Simulation summary

According to OFR2, the (110) surface of La2PdAl2 (C2/m) (8.4 Å film) has a work function of 3.23 eV.
At the DFT (PBEsol) level, a (110) film of TiNiGe (about 8 Å thick (on the ordered crystal's own axes), with Si for the outermost Ge) shows an average distance from each atom to its closest neighbor of 2.342 angstrom, an out-of-plane distance between the outermost atoms of 5.863 angstrom and a nearest-neighbor distance between a substituted site and the rest of the film of 2.325 angstrom.
At the r2SCAN meta-GGA level, orthorhombic Ti<sub>3</sub>VIn<sub>2</sub> (Amm2, no. 38) (remark: doubtful) shows an average DOS within approximately ±0.4 eV of the Fermi level of 0.673 states/eV per atom, a degree of spin polarisation around E<sub>F</sub> of 4.77 %, a G<sub>VRH</sub> of 36.72 GPa, a Young's modulus (Voigt–Reuss–Hill average) of 98.63 GPa, a maximum site-projected spin moment of 2.105 μB and a mixing enthalpy with respect to I4/mmm V<sub>2</sub>In and I4/mmm Ti<sub>2</sub>In of -17.20 meV/atom.
According to HSE06 hybrid DFT, a (110) surface slab of MgIr<sub>4</sub> (~13 Å thick ({210} of the parent cubic lattice), outermost Ir replaced by Pt) has a calculated electronic band gap of 0.00 eV.
According to HSE06 hybrid DFT, triclinic Cu<sub>5</sub>SbAs<sub>2</sub>Se<sub>8</sub> (P1, no. 1) (near pair) has an average DOS within approximately ±0.4 eV of the Fermi level of 0.299 states/eV per atom.
According to MACE-MPA-0 (machine-learned potential), monoclinic Hf<sub>2</sub>TiSi<sub>2</sub> (C2/m, no. 12) has a volume of 17.4 A^3/atom.
According to DFT (PBEsol), monoclinic Ca<sub>3</sub>Ir<sub>2</sub>B(100) (C2/c, no. 15) (d<sub>slab</sub> = 9.0 Å) has a specific surface energy of 1.17 J m⁻².
According to rev-vdW-DF2, a neutral La-on-Ni antisite defect (La<sub>Ni</sub>) (6-fold site) in hexagonal LaZrNi<sub>8</sub>B<sub>2</sub> (P6/mmm, no. 191) (simulation box of 36 atoms) has an average DOS within approximately ±0.4 eV of the Fermi level of 0.575 states/eV per atom.
At the DFT (PBEsol) level, tetragonal BaMgAg (P4/nmm, no. 129) shows a bulk modulus of 25 GPa.
According to HSE06 hybrid DFT, neutral interstitial O (O<sub>i</sub>) in monoclinic Si<sub>8</sub>CGe<sub>7</sub> (Cm, no. 8) (32 atoms per supercell, pure elements as reference) (remark: doubtful: it includes the strain energy of another functional's geometry) has a formation energy E<sub>f</sub> of 0.24 eV.
At the BLYP level, tetragonal WCr(001) (P4/nmm, no. 129) (d<sub>slab</sub> = 18.0 Å) shows an average DOS within approximately ±0.2 eV of the Fermi level of 0.906 states/eV per atom.
According to PBEsol+DMFT, a substitutional Sb impurity at the Te site (Sb<sub>Te</sub>) (site 5 of 6) in trigonal WMo<sub>3</sub>S<sub>2</sub>Te<sub>6</sub> (P3m1, no. 156) (1 in every 18 substituted) has a largest screened d-shell local moment in the paramagnetic phase of 0.088 μB and a max. instantaneous d moment of 1.778 μB.
At the DFT-LDA level, monoclinic YNiAu(001) (P2<sub>1</sub>/c, no. 14) (d<sub>slab</sub> = 13.7 Å) shows an average DOS within approximately ±0.2 eV of the Fermi level of 0.672 states/eV per atom.
At the r2SCAN+D3(BJ)-ATM level, In4NPAs2 (Pmm2) shows a calculated energy gap between occupied and unoccupied states of 0.000 eV.
At the DFT (PBEsol) level, tetragonal BaScAu(100) (P4/nmm, no. 129) (d<sub>slab</sub> = 14.5 Å) shows a calculated electronic band gap of 0.00 eV.
According to mBEEF, tetragonal Ca<sub>4</sub>PdAg(110) (P4/mcc, no. 124) (d<sub>slab</sub> = 10.4 Å) has a work function of 2.89 eV.
At the HSE06 hybrid DFT level, a neutral Ru monovacancy (V<sub>Ru</sub>) in cubic WRu<sub>2</sub>Al (Fm-3m, no. 225) (simulation box of 32 atoms) shows an average DOS within approximately ±0.4 eV of the Fermi level of 0.723 states/eV per atom.
At the r2SCAN meta-GGA level, a substitutional Au impurity at the Pt site (Au<sub>Pt</sub>) (next to 3 Al and 5 Ru) in monoclinic Ru<sub>3</sub>Pt<sub>4</sub>NiAl<sub>4</sub> (Cm, no. 8) (1 in every 12 substituted) shows an average DOS within approximately ±0.4 eV of the Fermi level of 0.663 states/eV per atom.
At the PBE0@PBE level, tetragonal Sr<sub>2</sub>HfSnO<sub>6</sub>(100) (I4/m, no. 87) (d<sub>slab</sub> = 8.5 Å) shows an ionization potential of 7.68 eV.
At the r2SCAN meta-GGA level, neutral interstitial C (C<sub>i</sub>) in cubic TaIr<sub>7</sub> (Fm-3m, no. 225) (simulation box of 32 atoms) shows a maximum atomic displacement in the host lattice of 0.187 angstrom.
At the r2SCAN+rVV10 level, alpha-molybdenum diboride(11-20) (d<sub>slab</sub> = 6.0 Å) (remark: doubtful: it includes the strain energy of another functional's geometry) shows a specific surface energy of 2.49 J m⁻².
According to r2SCAN meta-GGA, a neutral Sb self-interstitial (Sb<sub>i</sub>) in trigonal SnSb<sub>11</sub> (P3m1, no. 156) (Sb-rich environment, 48 atoms per supercell) has a formation energy E<sub>f</sub> of 2.56 eV.
According to r2SCAN meta-GGA, rhombohedral Pt<sub>3</sub>Cu<sub>2</sub>(10-11) (R-3m, no. 166) (d<sub>slab</sub> = 9.4 Å) has an average DOS within approximately ±0.2 eV of the Fermi level of 0.977 states/eV per atom.
According to DFT (PBEsol), TaPt12Al3 (P4/mmm) has an average DOS within approximately ±0.4 eV of the Fermi level of 0.437 states/eV per atom.
According to DFT (PBEsol), trigonal Pb<sub>2</sub>SnSSe<sub>2</sub>(11-20) (P-3m1, no. 164) (d<sub>slab</sub> = 8.5 Å) has a CBM depth below vacuum of 3.63 eV.
At the r2SCAN+SOC level, rhombohedral CuGeAsS(11-20) (R3m, no. 160) (d<sub>slab</sub> = 9.6 Å) shows an ionization potential of 5.01 eV.
According to HISS, a sheet of Sn3Ge2S5Se5 (Cm) (1 layer) has a calculated direct band gap of 1.448 eV.
According to HLE16, cubic SrAuP(110) (P2<sub>1</sub>3, no. 198) (d<sub>slab</sub> = 9.3 Å) has a CBM depth below vacuum of 1.96 eV.
At the HSE06 hybrid DFT level, monoclinic ScInGa<sub>2</sub>N<sub>4</sub>(010) (C2/m, no. 12) (d<sub>slab</sub> = 6.3 Å) shows a calculated electronic band gap of 1.17 eV.
According to DFT (PBEsol), orthorhombic V<sub>11</sub>Pt(001) (Immm, no. 71) (d<sub>slab</sub> = 12.4 Å) has an average DOS within approximately ±0.2 eV of the Fermi level of 1.181 states/eV per atom.
At the DFT (PBEsol) level, the (10-10) surface of Co5Pd (P-3m1) (6.6 Å film) shows a net magnetization of 1.52 μ_B/atom.
At the DFT-LDA level, FeB4 (Pnnm) shows an average DOS within approximately ±0.4 eV of the Fermi level of 0.356 states/eV per atom.